{"formula": "AlInO3", "sg": "Pna21", "xc": "DFT-r2SCAN", "phonon thermal conductivity κph in the direction where it is highest, from the Boltzmann equation with r2SCAN at 300 K [W m⁻¹ K⁻¹]": 3.48}
{"formula": "GeLuSe3(0001) slab", "sg": "P-31m", "xc": "r²SCAN+rVV10", "specific surface energy [J/m²]": 0.1}
{"formula": "Ca4FN2", "sg": "P4/mmm", "xc": "DFT-r2SCAN", "largest atomic magnetic moment [Bohr magnetons]": 0.11, "μ_0M_s [T]": 0.09, "abs((N_↑ − N_↓)/(N_↑ + N_↓)) at EF [%]": 77}
{"formula": "RuBeP", "sg": "Pnma", "case": "(001) surface", "xc": "DFT-PBEsol", "remark": "perhaps lowered by a distortion", "specific surface energy [J/m²]": 0.6}
{"formula": "GaGe3Ni4", "sg": "Pmc21", "xc": "DFT-r2SCAN", "formation enthalpy [eV per atom]": -0.3}
{"formula": "Y4C3", "sg": "I-43d", "xc": "G0W0 with spin-orbit coupling", "calculated VBM–CBM gap [eV]": 1.1}
{"formula": "BeO4Se", "sg": "C2221", "xc": "DFT-HSE06", "calculated direct gap Eg^dir [eV]": 6.12, "calculated band gap with SOC [eV]": 6.12}
{"formula": "BrHfS", "sg": "R3m", "xc": "r²SCAN+rVV10", "atomic volume [A^3/atom]": 23}
{"formula": "MoZn2", "sg": "P63/mmc", "case": "(10-10) surface", "xc": "DFT-PBEsol", "specific surface energy [J/m²]": 2.1}
{"formula": "B2TaTi", "sg": "Amm2", "xc": "DFT-r2SCAN", "compression modulus [GPa]": 259}
{"formula": "Hf3Sc", "sg": "P63/mmc", "xc": "DFT-r2SCAN", "compression modulus [GPa]": 95}
{"formula": "CoNi5S4(11-1) slab", "sg": "C2", "case": "nonmagnetic calculation", "xc": "DFT-PBEsol", "specific surface energy [J/m²]": 1.0}
{"formula": "CsPZn", "sg": "Cmce", "xc": "r²SCAN+rVV10", "formation enthalpy [eV per atom]": -0.6}
{"formula": "As3S4Si3W2", "sg": "P-6", "xc": "r²SCAN+rVV10", "formation enthalpy [eV per atom]": -0.5}
{"formula": "AlF6LiMn", "sg": "P321", "xc": "r²SCAN+U", "atomic volume [A^3/atom]": 11}
{"formula": "BaCaMgTe3", "sg": "Pnma", "xc": "evGW0 from r²SCAN", "Eg^dir (evGW₀) [eV]": 3.22}